First-principles data

Sc3AgN (100) surface [Pm-3m, No. 221] | r²SCAN | surface energy γ 1.31 J m-2
LaAl3 [Pm-3m], (210) surface | r²SCAN (remark: perhaps lowered by a distortion) | surface energy γ 0.51 J m-2
Ni5GeO4(BO3)2 (101) surface [Pmc21, No. 26] | r²SCAN+U | surface energy γ 1.25 J m-2
LaNi4Si (130) surface [Cmmm, No. 65], NSP calculation | DFT-LDA | surface energy γ 1.99 J m-2